{"compound": "C6 Ge2 Mo2 Zr5", "space_group": "P63/mmc", "method": "DFT-LDA", "shear modulus G [GPa]": 122, "Young modulus [GPa]": 310}
{"compound": "Cu1 Ga1 Mn2 O6", "space_group": "C2/c", "method": "r2SCAN+U", "shear modulus G [GPa]": 47, "Young modulus [GPa]": 121}
{"compound": "Ba2 Cs2 F10 Li2 Mg1", "space_group": "I4/mmm", "method": "r2SCAN+rVV10", "shear modulus G [GPa]": 26, "Young modulus [GPa]": 67}
{"compound": "CsBa6HfRu4O18", "space_group": "R3m", "method": "r2SCAN+rVV10", "shear modulus G [GPa]": 41, "Young modulus [GPa]": 105}
{"compound": "Ir1 Mg1 Nb1 Zn1", "space_group": "F-43m", "method": "DFT (r2SCAN)", "shear modulus G [GPa]": 65, "Young modulus [GPa]": 174}
{"compound": "N2 Te3 Y4", "space_group": "P21/c", "method": "DFT (r2SCAN)", "shear modulus G [GPa]": 25, "Young modulus [GPa]": 67}
{"compound": "Hf1 O12 Sn4 Zr3", "space_group": "P1", "method": "DFT (r2SCAN)", "shear modulus G [GPa]": 46, "Young modulus [GPa]": 110}
{"compound": "Hf1 Pt1", "space_group": "P63/mmc", "method": "DFT (r2SCAN)", "shear modulus G [GPa]": 37, "Young modulus [GPa]": 105}
{"compound": "Mn2 Si1", "space_group": "I4/mmm", "method": "DFT (r2SCAN)", "shear modulus G [GPa]": 90, "Young modulus [GPa]": 215}
{"compound": "As1 Li2 Rh1", "space_group": "F-43m", "method": "r2SCAN+rVV10", "shear modulus G [GPa]": 38, "Young modulus [GPa]": 101}
{"compound": "MnPd6Bi", "space_group": "R-3m", "method": "DFT (r2SCAN)", "shear modulus G [GPa]": 45, "Young modulus [GPa]": 124}
{"compound": "Bi1 Sb3 Sc4", "space_group": "Pm-3m", "method": "r2SCAN+rVV10", "shear modulus G [GPa]": 41, "Young modulus [GPa]": 103}